* ordered Ga$_{0.875}$Al$_{0.125}$As in F$\bar{4}$3m, no. 216, silicon in an interstitial position, ordered phase of the alloy: HSE06 (remark: the guest may have taken a host atom's site) d$_{NN}$(Si–As) at q = +4 2.37 Å